First-principles data

We ran DFT (r2SCAN) on a RuIn3(001) slab (space group P42/mnm, tetragonal) (half a layer of In termination above In) and found that its work function is 4.05 eV.

When a double perovskite Sr2NiReO6(101) slab (O termination above SrO) is calculated with DFT (r2SCAN), the work function is 2.91 eV.